DFT results

With r2SCAN+rVV10, we obtain for FC6H4NH2 adsorbed on bare W(110) (1.13 nm² cell) a shortest adsorbate–surface C–W distance (C of the adsorbate, W of the surface) of 2.15 Å, a shortest adsorbate–surface N–W distance (N of the adsorbate, W of the surface) of 2.28 Å, a (d_ads − d_gas)/d_gas for the molecule's most stretched C-C bond of 7 % and a net charge of the adsorbed molecule by Bader charge analysis of -1.30 e.